Calculated properties

Within PBE, Co₃Fe in C2/m, #12 is found to have a volume of 11.1 A^3/atom.
Ti₃Hf₂C₂N₃ in I4/mmm, #139 was studied in PBE, where its volume equals 10.9 A^3/atom.
PdNi in P-6m2 (+1.5% biaxial strain in the (10-10) plane) was studied in CHGNet 0.3.0 (machine-learned potential), where its volume equals 13.5 A^3/atom.
Within MACE-MPA-0 (machine-learned potential), Ti₃CN₂ in P-3m1, #164 is found to have a volume of 9.7 A^3/atom.